Computed values

r2SCAN gives ordered Zr0.5Ti0.5NbO3N (P-1) a high-frequency dielectric constant ε∞ (r2SCAN) of 7.33. r2SCAN gives Ni1 P4 Si5 (P2_1) a net magnetic moment μ of 0.00 μ_B/atom. r2SCAN predicts that the lithium yttrium scandium germanide Li2YScGe2 (P-4m2) has a net magnetic moment μ of 0.00 μ_B/atom. Boltzmann equation in the hybrid HSE06 predicts that B2 Ca1 O8 Si2 (P-3) (temperature: 300) has an orientation-averaged phonon thermal conductivity at 300 K calculated with the HSE06 hybrid functional of 13.1 W/mK, a min. principal κL (300 K, BTE, HSE06) of 7.91 W/mK, a ratio of largest to smallest principal lattice thermal conductivity at 300 K from the phonon Boltzmann equation at the HSE06 level of 1.99, a mean frequency-normalised phonon linewidth at 300 K from HSE06 Boltzmann transport of 0.92 % and a relative coherence contribution to the lattice thermal conductivity at 300 K (BTE, HSE06) of 2.44 %. r²SCAN+rVV10 predicts that MgSi(BO3)2 (R-3) has a V/N of 8.1 Å³ per atom. r2SCAN gives Sm6CrO12 (R-3) (remark: 4f moments left out) a net magnetic moment μ of 0.00 μ_B/atom. r2SCAN predicts that NiTaN2 (C2/m) has a crystal density of 9.10 g/cc, an energy relative to competing phases of 206 meV per atom, a cohesive energy of 6.19 eV/atom and a D(EF) of 0.03 per eV per atom. r2SCAN predicts that B2 Mg1 Mn1 O6 V1 (Pnn2) has a modulus of rigidity (G) of 64.8 GPa and an E-modulus of 169 GPa. r²SCAN+rVV10 gives ordered MgTe0.5S0.5 (Pna2_1) a crystal density of 3.15 g/cc, an energy relative to competing phases of 45 meV per atom and a cohesive energy of 3.62 eV/atom. r2SCAN gives C3 Cl4 F4 Sr4 V3 (Cmcm) a heat of formation of -2.54 eV/atom. G0W0 from r²SCAN, with spin-orbit coupling where it matters, at 300 K gives pyrochlore Y2Zr2O7 (start: r²SCAN, carriers: holes) a valence-band density of states mass from G₀W₀ of 6.87 mₑ. HSE06 predicts that the zinc beryllium sulfide ZnBeS2 (I-42d) has a computed smallest direct gap of 4.12 eV. r²SCAN+U predicts that the niobium vanadium oxide Nb3V3O8 (P2_1/m) has an energy gain of the FM state over the most stable alternative spin configuration of -85 meV per magnetic atom. r²SCAN+rVV10 gives SnBi8Se (R3m) a V/N of 33.9 Å³ per atom. HSE06 gives ordered Sr0.5Ca0.5TaO2N (P2_1) (remark: without LO-TO splitting) a top zone-centre optical mode of 993 cm-1. r2SCAN gives La2WO6 (Pmn21) a phonon mean free path at 50% cumulative lattice thermal conductivity at 300 K (BTE, r2SCAN) of 23.7 nm and a four-phonon contribution to the total scattering rate of heat-carrying phonons at 300 K (BTE, r2SCAN) of 9.1 %.